DFT results

* H at the Σ3 (112)[1-10] symmetric tilt grain boundary (coherent twin) in bcc W, 1.36 solute atoms per nm²: DFT (r2SCAN) (remark: this method missed its lab check) segregation energy from its most stable site in bulk W (negative if bound) (most stable site) -0.65 eV